trigonal LiLuMg₁₈Se₁₆S₄ [P3m1], gap: G0W0, wavelength: 589, thickness: 500 / r2SCAN with independent particles and G0W0's gap / optical absorption coefficient α at 589 nm 0.00 per μm / theoretical maximum solar cell efficiency for a film 500 nm thick 3.6 % / high-frequency dielectric constant ε_∞ in the independent-particle approximation 5.14
orthorhombic NbMoO₄ [P2₁2₁2₁], gap: own, wavelength: 589, thickness: 30 / r2SCAN+U with independent particles and r2SCAN+U's gap / optical absorption coefficient α at 589 nm 9.47 per μm / theoretical maximum solar cell efficiency for a film 30 nm thick 12.2 % / high-frequency dielectric constant ε_∞ in the independent-particle approximation 6.65